{"compound": "WF6 adsorbed on aminated monoclinic HfO2(001), with 3.8 bridging NH2 and 3.8 bridging OH per nm²", "system": "coverage 0.95 per nm², intact", "method": "r²SCAN+rVV10", "remark": "the surface is metastable, as it has a lower form; at best metastable, as a reacted form is lower in r2SCAN+rVV10", "min. d(F–Hf), adsorbate F to surface Hf [Å]": 2.20, "min. d(W–O), adsorbate W to surface O [Å]": 1.89, "shortest hydrogen bond donated by surface O-H groups, H···F distance [Å]": 1.74, "largest Δr(W–F) upon adsorption [Å]": 0.227}